Computed values

Task: estimate the MACE-MPA-0 (machine-learned potential) result for Mn$_{6}$Zn$_{2}$CN [Fm$\bar{3}$m].
Answer: formation energy -0.18 eV/atom

Task: estimate the rVV10 result for HfPt$_{2}$S$_{3}$Se$_{3}$ [P3m1].
Answer: formation energy -0.70 eV/atom

Q: What does DFT-LDA give for double perovskite Ba$_{2}$MgWO$_{6}$ [Fm$\bar{3}$m] (remark: doubtful: it includes the strain energy of another functional's geometry)?
A: The formation energy is -3.12 eV/atom.

Q: What does r2SCAN meta-GGA give for Ga$_{8}$PAs$_{5}$Sb$_{2}$ [R3m]?
A: The formation energy is -0.37 eV/atom.

Task: estimate the RPA@r²SCAN result for ZrNiCu [I4mm].
Answer: formation energy -0.30 eV/atom

Q: What does r²SCAN+D3(BJ) give for Ga2Te2BrI [Cm]?
A: The formation energy is -0.66 eV/atom.

Q: What does r2SCAN meta-GGA give for LiHfIrSi [F$\bar{4}$3m]?
A: The formation energy is -0.91 eV/atom.

Q: What does SevenNet-0 (machine-learned potential) give for TiMoGe$_{4}$ [C2/m]?
A: The formation energy is -0.28 eV/atom.

Q: What does DFT-LDA give for Mg3HgTe4 [R3m] (remark: doubtful: it includes the strain energy of another functional's geometry)?
A: The formation energy is -0.64 eV/atom.

Q: What does PET-OMat-S (machine-learned potential) give for Au$_{6}$InSn [Fm$\bar{3}$m]?
A: The formation energy is -0.06 eV/atom.

Task: estimate the MACE-MPA-0 (machine-learned potential) result for AlIr$_{2}$Sn$_{2}$ [P$\bar{3}$m1].
Answer: formation energy -0.40 eV/atom

Task: estimate the r²SCAN-L result for Pd4GeSi [P4/mmm].
Answer: formation energy -0.46 eV/atom

Task: estimate the optB88-vdW result for MoV$_{2}$TaC$_{4}$ [R3m] (remark: doubtful: it includes the strain energy of another functional's geometry).
Answer: formation energy -0.45 eV/atom

Task: estimate the PET-OMat-S (machine-learned potential) result for Mg2LaZnHg [Cmcm].
Answer: formation energy -0.31 eV/atom

Q: What does GGA-PBEsol give for In$_{6}$As$_{5}$Sb [P$\bar{4}$m2]?
A: The formation energy is -0.16 eV/atom.

Q: What does mBEEF give for Ba$_{3}$SiS$_{5}$ [I4/mcm]?
A: The formation energy is -1.98 eV/atom.